First-principles data

Au₆PdMg (I4/mmm) by BEEF-vdW (remark: doubtful: it includes the strain energy of another functional's geometry) → energy of formation -0.2 eV/atom
Ga₄Ir₂RuSr (R3̄m) by r²SCAN-L → density of states within about 0.4 eV of the Fermi level 0.387 states/eV per atom
Cu2HfSe3 (P21/m), neutral Se vacancy (next to 3 Cu and 1 Hf), 24-atom cell by HSE06+D3(BJ) → theoretical widest gap near the Fermi level 1.177 eV, theoretical gap between filled and empty levels 1.177 eV
Al₂Cu₂Se₃Te (C2), point defect Ag_{Cu}, 12.5% Ag substitution by GW (G0W0@PBEsol) → theoretical widest gap near the Fermi level 1.726 eV, theoretical gap between filled and empty levels 1.726 eV
Cu₃SbTe₄(100) surface (I4̄2m), 15.1-Å-thick slab by r²SCAN+rVV10 → surface energy 0.6 J/m2
Zn₂Zr₃Sc₂ (R3m), point defect Au_{Zn} (next to 4 Sc, 3 Zn and 4 Zr), 1 of 8 replaced by PBEsol → substitution energy -0.8 eV
ThSi2-type USi₂(100) surface, 5.8-Å-thick slab by BEEF-vdW → density of states within about 0.2 eV of the Fermi level 2.709 states/eV per atom
ScFe4Ga4Al4 (I4/mmm) by HISS → density of states within about 0.4 eV of the Fermi level 0.271 states/eV per atom, spin polarisation near the Fermi level -27.07 %, largest spin moment on one atom 2.646 μB